First-principles data

Calculations on the reaction SbH3(g) → SbH2* + H* (dissociative adsorption) at two neighbouring atoms of a step's edge (bare Si and bare Si) on otherwise H-covered Si(001)-2×1 with unrebonded SB steps (4.73 nm² cell) with r²SCAN+rVV10 yield a Sb–Si distance for the bond formed in the reaction, in the product of 2.62 Å and a H–Si distance for the bond formed in the reaction, in the product of 1.50 Å.